Simulation summary

- A15-type V3Ge: GAM (remark: without LO-TO splitting) highest Γ-point phonon frequency 293 1/cm
- orthorhombic Na6K3As2P [Immm]: DFT-PBEsol effective mass of electrons 0.08 m0
- rhombohedral Cd2CsBO3Cl2 [R32]: DFT-PBEsol formation energy per atom -1.71 eV atom⁻¹
- Sr3Se2Te [P-3m1]: PET-OMAD-S (machine-learned potential) B_0 41 GPa